{"formula": "ZnZrO3", "sg": "R-3c", "xc": "r2SCAN shifted to the HSE06 gap", "ordinary refractive index at 589 nm": 2.09, "refractive index at 589 nm for light polarized along c": 2.05}
{"formula": "aragonite CaCO3", "sg": "Pnma", "xc": "r2SCAN shifted to the HSE06 gap", "a-axis refractive index at 589 nm": 1.56, "RI at 589 nm (along b)": 1.74, "refractive index at 589 nm for light polarized along c": 1.74, "measured": "refractive index = 1.63 (aragonite, at 589 nm, mean of principal indices), refractive index = 1.63 (aragonite, at 589 nm, average over directions)"}
{"formula": "Na2Ni2CoO6", "sg": "#12", "xc": "r2SCAN+U shifted to the HSE06 gap", "refractive index at 3° from [001] at a wavelength of 589 nm": 2.10, "refractive index n for 589 nm light polarised nearly normal to the b–c plane": 2.61, "RI at 589 nm (along b)": 2.98}
{"formula": "Mn2SnF8", "sg": "#12", "xc": "r2SCAN+U shifted to the HSE06 gap", "refractive index at 26° from [001] at a wavelength of 589 nm": 1.52, "RI at 589 nm (along b)": 1.54, "refractive index for 589 nm light polarised at an angle of 12° to the a-axis": 1.55}
{"formula": "CH5PO3N2", "sg": "#2", "xc": "r2SCAN+rVV10 shifted to the HSE06 gap", "refractive index at 41° from [001] at a wavelength of 589 nm": 1.54, "refractive index at 589 nm for light polarized at 6° to b": 1.65, "refractive index for 589 nm light polarised at an angle of 36° to the a-axis": 1.80}
{"formula": "BaGdAuS3", "sg": "#63", "xc": "r2SCAN shifted to the HSE06 gap", "a-axis refractive index at 589 nm": 2.76, "RI at 589 nm (along b)": 2.67, "refractive index at 589 nm for light polarized along c": 2.77}
{"formula": "LiTaO3", "sg": "P4mm", "xc": "r2SCAN shifted to the HSE06 gap", "ordinary refractive index at 589 nm": 1.99, "refractive index at 589 nm for light polarized along c": 2.02, "measured": "LiTaO3 (R3c): refractive index = 2.1878 (single crystal, at 600 nm, along c, 298 K); LiTaO3 (trigonal, R3c): refractive index = 2.175 (at 589 nm, in the basal plane)"}
{"formula": "Sc2Pd2BiSb", "sg": "#6", "xc": "r2SCAN shifted to the HSE06 gap", "refractive index for 589 nm light polarised at an angle of 38° to the a-axis": 4.46, "RI at 589 nm (along b)": 4.47, "refractive index at 18° from [001] at a wavelength of 589 nm": 4.47}
{"formula": "BaSrMgF6", "sg": "P-31c", "xc": "r2SCAN shifted to the HSE06 gap", "ordinary refractive index at 589 nm": 1.43, "refractive index at 589 nm for light polarized along c": 1.41}
{"formula": "C12H12CuN2O7S", "sg": "#2", "xc": "r2SCAN+rVV10 shifted to the HSE06 gap", "refractive index at 33° from [001] at a wavelength of 589 nm": 1.69, "refractive index at 589 nm for light polarized at 20° to b": 1.80, "refractive index for 589 nm light polarised at an angle of 20° to the a-axis": 1.87}
{"formula": "AgCu2Cl6", "sg": "P-1", "xc": "r2SCAN+rVV10 shifted to the HSE06 gap", "refractive index at 589 nm for light polarized at 62° to b": 3.02, "refractive index for 589 nm light polarised at an angle of 21° to the a-axis": 2.57, "refractive index at 43° from [001] at a wavelength of 589 nm": 2.70}
{"formula": "Rb3KFe2O8", "sg": "#164", "xc": "r2SCAN+U shifted to the HSE06 gap", "ordinary refractive index at 589 nm": 1.91, "refractive index at 589 nm for light polarized along c": 1.98}